Compound	Theory	Remark	Gate electrode EWF [eV]
Al3Cd on amorphous Al2O3	r2SCAN	a learned potential made the glass; this method failed a lab check: effective work function on HfO₂	3.61
Ti3Tc on amorphous HfO2	r2SCAN	a learned potential made the glass; this method failed a lab check: effective work function on HfO₂	3.62
a-HfO₂ with an Ir₃Si metal gate	r2SCAN	a learned potential made the glass; this method failed a lab check: effective work function on HfO₂	4.63
NiRu on amorphous HfO2	r2SCAN	a learned potential made the glass; this method failed a lab check: effective work function on HfO₂	4.38
ScY on amorphous Al2O3	r2SCAN	a learned potential made the glass; this method failed a lab check: effective work function on HfO₂	3.40
Ru3Zr on amorphous Al2O3	r2SCAN	a learned potential made the glass; this method failed a lab check: effective work function on HfO₂	4.19
a-HfO₂ with a Ti₃Lu metal gate	r2SCAN	a learned potential made the glass; this method failed a lab check: effective work function on HfO₂	3.35
a-HfO₂ with a Ta₃Sc metal gate	r2SCAN	a learned potential made the glass; this method failed a lab check: effective work function on HfO₂	3.44
Zr3Y on amorphous HfO2	r2SCAN	a learned potential made the glass; this method failed a lab check: effective work function on HfO₂	3.38
a-ZrO₂ with a Ti₃Pt metal gate	r2SCAN	a learned potential made the glass; this method failed a lab check: effective work function on HfO₂	3.81
a-Al₂O₃ with a LuTa metal gate	r2SCAN	a learned potential made the glass; this method failed a lab check: effective work function on HfO₂	3.56
MgSi on amorphous HfO2	r2SCAN	a learned potential made the glass; this method failed a lab check: effective work function on HfO₂	3.44